First-principles data

## amorphous 5:1:3 indium-gallium-zinc oxide, Ga atom (neighbours O at 1.89, 1.91, 2.00 and 2.03 Å; H at 1.73 Å; nearest metal In at 3.08 Å; 1.73 Å from the defect) at an O vacancy holding two H (charge +2; as one H on metal and a hydroxyl; the missing O was bonded to 3 In and 1 Ga; nearest metals Ga at 1.8 Å, In at 2.3 Å, In at 2.3 Å, In at 2.3 Å and In at 3.5 Å)
HSE06 ΔSCF on r²SCAN geometries results
remark: not checked against measurements; a learned potential made the glass; without the cell's charged background, about 0.2 eV higher per unit of positive charge
gallium 2p core-level binding energy minus its mean value in the film without defects: 0.43 eV

## an O vacancy with added NH near the interface of amorphous Al2O3 on amorphous InGaZnO4, 2.0 Å into the amorphous Al2O3 from interface 1
r2SCAN results
remark: one site in one model; shallow levels aren't counted; a charge that is stable in HSE06 wasn't tried in r2SCAN
stable defect charge at E_F − E_V = 0, with E_V that of a-InGaZnO4: 1 e
q at E_F = E_CBM of amorphous InGaZnO4: 0.00 e

## P21/c monoclinic ZrO2 with 3.12% Al and 3.12% Y cation-site substitution and 1.56% compensating O-site vacancies, zero stress, one Zr30AlYO63 special quasirandom structure (SQS)
r²SCAN+rVV10 results
effective CN of O: 3.4
mean O bond length: 2.133 Å

## BaTiO3 perovskite with 2 Ga on Ti sites and 1 oxygen vacancy per 8 f.u., lowest-energy config. found, stress = 0, SG P4mm, pseudocubic a ≤ b ≤ c
PBEsol results
remark: the same calculation in PBEsol on the r2SCAN+rVV10 structure missed its lab check
optical dielectric constant along the a axis: 5.88
bb component of the electronic dielectric tensor: 5.88
electronic (ion-clamped) permittivity along c: 5.29

## gallium(III) arsenide, Fe_i, defect conc. 1E20/cm³, zero charge, 2 unpaired e⁻, temp. 300 K, relaxation-time approx.
PBEsol (partly with r²SCAN force constants) + T-matrix and Boltzmann transport results
remark: the same calculation in r2SCAN missed its lab check; leaves out scattering by the defect's spin or reorientation
phonon frequency at 50% cumulative lattice thermal conductivity: 1.3 THz
phonon MFP at 50% thermal conductivity accumulation: 200 nm

## orthorhombic CuHf2Si4 (space group Cmcm), crystal structure from r2SCAN, cell edges c, a, b in order of increasing length
r²SCAN+SOC + Boltzmann transport with a constant mean free path results
remark: not checked against measurements
transverse orbital magnetoresistance Δρ/ρ at Bλ = 100 T nm (averaged over three axes): 2.9 %
transverse orbital magnetoresistance Δρ/ρ at Bλ = 1000 T nm (averaged over three axes): 87 %
longitudinal orbital MR (three-axis average, field × mean free path = 100 T nm): 1.2 %
longitudinal orbital MR (three-axis average, field × mean free path = 1000 T nm): 21 %

## hydroxylated ZrO2 (monoclinic) (-111), 4.5 bridging OH/nm^2, reaction O-H* + O-Zr(C5H5)(NMe2)2* → (O)2Zr(C5H5)(NMe2)* + HNMe2 (later ligand exchange; following O-H* + ZrCp(NMe2)3 → O-Zr(C5H5)(NMe2)2* + HNMe2; the grafted Zr is bonded to two O of the surface), 1.33 nm² slab cell
rev-vdW-DF2//r²SCAN+rVV10 results
remark: not checked against measurements; may be largely strain
reaction energy to the separated products: 0.43 eV
reaction energy to the adsorbed products, before desorption: 0.03 eV
desorption energy of the gas-phase product: 0.40 eV

## gas-phase ion-pair formation e⁻ + SiCl2(SMe) → SiCl(SMe)⁺ + Cl⁻ + e⁻
PBE0-D3(BJ)//ωB97X-D3(BJ) results
remark: not checked against measurements
thermochemical threshold at 0 K: 8.07 eV

## NiAl (space group Pm-3m), free-standing 0.74 nm thick (111) film, 9 atomic layers, both faces Al-terminated, with 7.1 O atoms/nm² adsorbed in an ordered layer on the top face
PBEsol on rescaled r²SCAN geometries results
remark: this method missed its lab check on elements' work functions
(Φ_top + Φ_bottom)/2: 3.99 eV

## rhombohedral indium gallium zinc oxide (space group R3m), Ge_Zn, ordered approximant, 1e20 defects/cc, each with charge +2, excl. free-carrier scattering, directional avg.
PBEsol (partly with r²SCAN force constants) + T-matrix and Boltzmann transport results
remark: the same calculation in r2SCAN missed its lab check on dopants that give free carriers; the defect's scattering is probably a little low; the real, disordered material conducts heat much less well
κ_L at 200 K: 32.5 W/mK
κ_L at 400 K: 14.5 W/mK
κ_L at 600 K: 9.30 W/mK

## the reaction SiClF2* → SiClF* + F* on Si-terminated Mo3Si(110)
harmonic transition-state theory on r²SCAN+rVV10//rev-vdW-DF2 results
remark: the same calculation in rev-vdW-DF2 missed its lab check on barriers
log10 of the rate constant of the forward reaction in s⁻¹ at 200 °C: 5.2
log10 of the rate constant of the forward reaction in s⁻¹ at 300 °C: 6.5
log10 of the rate constant of the forward reaction in s⁻¹ at 400 °C: 7.5
lg(k_rev/s⁻¹) at 300 °C, site-normalised, unit coverages: 10.4

## a-SiO2 slab with 4.1 surface OH per nm², inhibitor layer of trimethoxy(phenyl)silane (bound by SiPh(OMe)3 + H* → SiC8H11O2* + CH4O), lateral cell area: 1.45 nm²
ωB97M-V//r²SCAN+rVV10 results
remark: r2SCAN+rVV10 missed its lab check on layers' densities and losses; one patch of a glass that a learned potential made; the slab has a lower form; this layer may not form
saturation coverage, until sites run out or further molecules gain over 0.5 eV less than the first: 2.1 molecules per nm²

## CHCCCCH adsorbed on the Mo(110) surface
rev-vdW-DF2 results
remark: this method missed its lab check
formation energy relative to CH4(g) and H2(g): 4.46 eV

## vacuum-separated HfO2 (111) slab containing 3 cation planes and constructed from the non-centrosymmetric orthorhombic structure (space group Pca2_1), c as the polar axis, 1×2 slab, 1 O²⁻ removed from the negative side and placed on the positive side in each 90 Å² cell
r²SCAN+rVV10 results
remark: not checked against measurements
longitudinal surface stress along the 7.11 Å edge of the surface cell (negative if compressive): 5.72 N/m
surface stress in the in-plane direction orthogonal to the 7.11 Å edge of the surface cell (positive values tensile): 3.37 N/m
abs. shear surface stress (along the 7.11 Å cell axis): 0.61 N/m

## Al0.75Sc0.25N, layered hexagonal, buckling suppressed by constraint, Zr dopant on 12.5% and compensating V_cation on 4.17% of cation sites, zero stress, one Al28Sc12Zr6N48 special quasirandom structure (SQS)
r²SCAN+rVV10 results
volume per cation: 22.57 Å3
ratio of the c to the a lattice parameter: 1.261

## gas-phase reaction Ge(OtBu)4 + HF → GeF(OtBu)3 + tBuOH
PBE0-D3(BJ) results
magnitude of the imaginary vibrational frequency at the first-order saddle point: 318 cm^-1
d_TS(F-H), breaking bond: 1.268 Å
d_TS(Ge-O), breaking bond: 1.915 Å
interatomic distance between oxygen and hydrogen in the transition state, for the bond that forms: 1.087 Å
interatomic distance between germanium and fluorine in the transition state, for the bond that forms: 2.162 Å

## HfO2/SiO2 (IL)/Si(110), O atom (bonded to 2 Si at 1.62 Å with an angle of 126°; 2.5 Å from the defect's centre; 2.5 Å into the amorphous SiO2 from the Si/SiO2 interface at the channel's upper face) at an O vacancy (charge 0; 2.5 Å into the amorphous SiO2 from the Si/SiO2 interface at the channel's upper face) in a stack
PBEsol ΔSCF on HSE06 geometries results
remark: atoms' shifts narrowly missed their lab check; one small model of the interface
O 1s XPS peak shift on the binding-energy scale, measured from the mean position inside the defect-free amorphous SiO2 covering the top of the channel: -0.23 eV
initial-state part of the O 1s shift (relative to the mean line inside the amorphous SiO2 on the channel's upper face without the defect): -0.12 eV
final-state (screening) part of the O 1s shift (relative to the mean line inside the amorphous SiO2 on the channel's upper face without the defect): -0.11 eV

## oxygen vacancy (V_O) close to the interface between amorphous Al2O3 and amorphous SiO2, in a-Al2O3 5.2 Å from interface 1, at a site bound to 4 Al, Fermi energy at the a-Al2O3 valence-band edge, against the isolated O2 molecule
r2SCAN results
remark: one site in one model; includes a wider rearrangement of the stack; not converged with the cell's size; not checked against measurements
E^f (q = +1): 3.94 eV

## CH3F* → CH3* + F* on Rh(111)
RPBE//rev-vdW-DF2 results
remark: not checked against measurements
reaction energy E_rxn, non-interacting separate adsorbates: 0.07 eV

## dissociation of Al(CH3CH(CH3)O)(C2H5)* into Al(C2H5)* and CH3CH(CH3)O* on Al-terminated γ-TiAl(110)
rev-vdW-DF2 results
remark: this method puts whole depositions too far uphill
reaction energy E_rxn, non-interacting separate adsorbates: 0.20 eV

## hydroxylated MgO(111), with 13.1 bridging OH per nm², band of the bend of OH bonded to Hf and three Mg (the lower in wavenumber of 2 such; one mode per cell) at the reacting site after the step O-H* + HfCl4 → O-HfCl3* + HCl, lateral cell size 0.9 nm²
PBEsol results
remark: not checked against measurements; the product may have lower forms; rough, from few k-points
I_IR per cell (in-plane, x + y): 280 km/mol

## otherwise H-passivated Si(001)-(2×1) surface, band of the rock of SbH2 bonded to Ge (one mode per cell) at the reacting site after the step SbH3(g) → SbH2* + H* (at the two atoms of one dimer (bare Ge and bare Ge)), lateral cell size 2.4 nm²
rev-vdW-DF2 results
remark: not checked against measurements; the product may have lower forms
per-cell infrared absorption intensity for light polarized normal to the surface: 1.1 km/mol

## interstitial Al in amorphous MgSiO3, +3 charge state, Fermi level at the middle of the gap, averaged over supercells using the most stable site in each
r²SCAN+rVV10 on r²SCAN geometries results
remark: not checked against measurements; a learned potential made the glass
solution energy relative to bulk Al: -2.60 eV
insertion energy relative to an isolated Al atom: -6.34 eV

## t-phase ZrO2 (P42/nmc) with 12.5% B (cation-site basis) and 3.12% compensating O vacancies (O-site basis), zero stress, one Zr28B4O62 special quasirandom structure (SQS)
r²SCAN+rVV10 results
remark: the tetragonal cell is distorted, and is tetragonal only on average
effective CN of B: 3.4
mean B bond length: 1.457 Å
effective CN of Zr: 6.2
mean Zr bond length: 2.125 Å
effective CN of O: 2.8
mean O bond length: 1.989 Å

## amorphous 2:1:1 indium-gallium-zinc oxide, In atom (bonded to 5 O; to 6 O without the defect; 3.68 Å from the defect) at an O vacancy holding two H (charge +2; as one H on metal and a hydroxyl; the missing O was bonded to 1 In, 1 Ga and 1 Zn; nearest metals Ga at 1.8 Å, Zn at 2.1 Å, In at 2.1 Å, Ga at 3.0 Å and Zn at 3.6 Å)
LAK on r²SCAN geometries results
remark: such values missed their lab check, which had only other elements; a learned potential made the glass; includes a lasting rearrangement of the glass
quadrupole coupling constant C_Q of ¹¹⁵In: -219 MHz

## Tm-substituted polar orthorhombic Hf0.5Zr0.5O2 with Tm on 18.8% of cation sites and 4.69% of the O sites vacant to compensate it, zero stress, one Hf13Zr13Tm6O61 special quasirandom structure (SQS)
LDA results
remark: not checked against measurements; the polar phase is strongly distorted
VRH bulk modulus: 222 GPa
Hill shear modulus, G_H: 87 GPa

## beta′-AgZn (space group Pm-3m), r2SCAN structure
r2SCAN results
specific Sharvin conductance, (001) plane: 0.919 ×10¹⁵ S/m²
specific Sharvin conductance, (110) plane: 0.898 ×10¹⁵ S/m²
specific Sharvin conductance, (111) plane: 0.952 ×10¹⁵ S/m²

## hexagonal vanadium disilicide (space group P6222), unsupported Ø 0.79 nm nanowire with [2-1-10] axial orientation, made, 18 atoms per unit cell, composition V6Si12
PBEsol on rescaled r²SCAN geometries results
remark: partly reconstructed from the ideal cut; functionals differ widely on its moments
highest atom-resolved magnetic moment: 0.00 μB

## amorphous In-Ga-Zn oxide (In:Ga:Zn = 1:1:2), O atom (neighbours Zn at 1.94 Å (which has 3 O), Zn at 1.99 Å (3 O), In at 2.25 Å (6 O), In at 2.26 Å (5 O); 2.8 Å from the defect) at an O vacancy (charge +1; the missing O was bonded to 1 In, 1 Ga and 2 Zn; nearest metals Zn at 1.7 Å, Zn at 2.0 Å, In at 2.3 Å, Ga at 2.9 Å and Ga at 3.7 Å)
r2SCAN results
remark: not checked against measurements; a learned potential made the glass; this form is never the stable one in HSE06
¹⁷O isotropic hfcc: -53.8 MHz
smallest-magnitude principal value of the ¹⁷O hyperfine tensor: -43.0 MHz
intermediate-magnitude principal component of the oxygen-17 hyperfine interaction: -43.3 MHz
¹⁷O hyperfine principal value (largest in magnitude): -75.1 MHz

## the gas-phase dissociative ionization e⁻ + C3F3 → CF2C⁺ + CF + 2 e⁻, parent molecule: trifluoropropargyl radical
r²SCAN-D4//ωB97X-D3(BJ) results
remark: not checked against measurements
thermochemical threshold at 0 K: 16.44 eV

## GeH4 on the bare CoSi2(111) surface, terminated by a complete Si-Co-Si trilayer, coverage 0.91 per nm², reacted: split into GeH2 (on Co and Si) and 2 × H (on Si), 2 Ge-H bonds opened
rev-vdW-DF2 results
remark: not checked against measurements; other products may be lower
reactive adsorption energy from the gas (negative if exothermic): -1.64 eV

## monoclinic HfO2(010) between W(110) electrodes, W atom (bonded to 2 O at 2.21 to 2.23 Å, 7 W at 2.74 to 3.35 Å and 1 Hf at 3.61 Å; in the electrode's outer plane) in a stack
r²SCAN ΔSCF results
remark: atoms' shifts narrowly missed their lab check; one small model of the interface
W 4f7/2 binding energy relative to the Fermi level, calibrated to one measured line: 31.52 eV
W 4f chemical shift from the mean binding energy in the electrode interior: 0.50 eV